Computed values

At the PBE+U level, Ba2FeAl2O6 (C2/m) shows a largest on-site spin moment of 3.760 Bohr magnetons. At the GLLB-SC level, HfTi3O8 (P2) (+3% biaxial strain in the (001) plane) (remark: doubtful) shows an electron band mass of 3.64 mₑ. At the SevenNet-0 (machine-learned potential) level, MgZn5O6 (R3) shows an elastic stiffness coefficient c44 of 37.83 GPa, a Voigt-Reuss-Hill Poisson ratio ν_VRH of 0.360, a polycrystalline longitudinal sound velocity of 6.077 km s⁻¹, a shear sound speed (polycrystalline) of 2.846 km s⁻¹ and a θ_D^el of 412.3 K. According to MACE-MPA-0 (machine-learned potential), Si3GeSn2 (F222) (remark: without LO-TO splitting) has an ω_max(Γ) of 294 cm^-1. At the r2SCAN level, Ba2ZrPbO6 (P4/mmm) shows a calculated energy gap of 0.87 eV. According to PBE, antiperovskite Ti3TlN has a polycrystalline longitudinal sound velocity of 5.004 km s⁻¹, a shear sound speed (polycrystalline) of 2.141 km s⁻¹ and a θ_D^el of 292.4 K. According to PBE+U, K3Mn2F9 (P1) has a volume of 16.7 Å3/atom. According to PET-OMAD-S (machine-learned potential), Hf3NbN4 (Cmmm) has a B_0 of 255 GPa.